[hybrid DFT (HSE06)] FePd₆Cu₂ (Fmmm): calculated band gap = 0.00 eV
[r²SCAN+rVV10 shifted to the HSE06 gap] C₁₂H₁₄FeN₂O₂S₂ (P1̄): refractive index at 589 nm (at 43° from c) = 1.86, refractive index at 589 nm (at 55° from b) = 1.94, refractive index at 589 nm (at 35° from a) = 1.96